BaCCd₂Se (space group P3m1, no. 156) | PBE0 | calculated band gap: 1.2 eV
gallium aluminum phosphide GaAl₂P₃ (space group I4̄m2, no. 119) | HSE06@PBE | calculated band gap: 2.3 eV
Hf3TiO8 (space group P-43m) | PBE0 | calculated band gap: 6.0 eV
Ca3Cd (space group Fm-3m) | GGA-PBE | calculated band gap: 0.0 eV
sinoite (N₂OSi₂), at 4 GPa | GGA-PBE | calculated band gap: 5.5 eV
GeO₄Sn₂Zn (space group Cm, no. 8) | GGA-PBE | calculated band gap: 1.3 eV
tungsten molybdenum oxide W₃MoO₁₂ (space group Pmm2, no. 25) | r²SCAN | calculated band gap: 0.7 eV
Ca₅OSe₄ (space group I4/mmm, no. 139), at 2 GPa | GGA-PBEsol | calculated band gap: 1.6 eV
ReO3-type F₃Sc | HSEsol | calculated band gap: 8.6 eV
SnSi5Ge5C (space group Pm), +2% uniaxial strain along [100] | r²SCAN | calculated band gap: 0.0 eV
rhodium lead germanide Rh₆PbGe (space group P6̄m2, no. 187), (0001) biaxial strain, ε = +1.2% | GGA-PBE | calculated band gap: 0.0 eV
cristobalite-type BO₄P | HSE | calculated band gap: 9.4 eV
Y3Sc2InAs6 (space group P3m1) | HSE | calculated band gap: 0.0 eV
AlInPSb (space group Pm, no. 6) | HSE06@PBE | calculated band gap: 0.8 eV
In5AlN6 (space group Cm), +0.75% uniaxial strain along [100] | PBE0@PBE (remark: doubtful: the smearing may have much effect on the result) | calculated band gap: 1.7 eV
O₇P₂Si (space group P6₃/m, no. 176), (0001) biaxial strain, ε = +3% | GGA-PBEsol | calculated band gap: 5.7 eV
C₃Cr₂Nb₂Si (space group P3m1, no. 156), (0001) biaxial strain, ε = +1% | GGA-PBEsol (remark: doubtful) | calculated band gap: 0.0 eV
SSe₃Si₂ (space group C2, no. 5), with the lattice vectors of Ge₂SSe₃ | HSE06+D3(BJ) | calculated band gap: 3.3 eV
calcium zirconium titanium oxide Ca₂ZrTiO₆ (space group Fm3̄m, no. 225) | rSCAN | calculated band gap: 2.9 eV
PbNbCSn (space group R3m) | rVV10 | calculated band gap: 0.0 eV
Al2NP (space group P-6m2) | PBE+D3 | calculated band gap: 0.3 eV
lead fluoride PbF₂ (space group Fm3̄m, no. 225) | GGA-PBE | calculated band gap: 4.4 eV [observed: band gap = 5.0 eV (CaF2 type, approximate)]
indium gold antimonide In₂AuSb₃ (space group Imm2, no. 44) | HSE06+D3(BJ)-ATM | calculated band gap: 0.0 eV
AgCu2Ge (space group Pm) | TPSS | calculated band gap: 0.0 eV